Computed values

A neutral scandium vacancy defect (Vac_Sc) (next to 2 C and 1 N) in C3 N1 Sc8 (R-3m) (24-atom supercell, elemental reference states) was studied in N12 (remark: doubtful: it includes the strain energy of another functional's geometry), where its formation enthalpy equals 4.0 eV.
Within r2SCAN, lithium replacing nickel (Li_Ni) in Al4 Ni1 Rh2 Ru1 (Amm2) (on 1 of 4 sublattice sites) is found to have an electronic DOS in a window of about ±0.4 eV centered on the Fermi energy of 0.309 states/eV per atom.
A neutral silicon vacancy defect (Vac_Si) in Hf1 Ni9 Si2 (P4/mmm) (48-atom supercell, elemental reference states) was studied in PET-OMat-S (machine-learned potential), where its formation enthalpy equals 3.3 eV.
Ba1 Ge1 Zn1 (Cmcm) was studied in r2SCAN+D3(BJ)-ATM, where its electronic DOS in a window of about ±0.4 eV centered on the Fermi energy equals 0.277 states/eV per atom.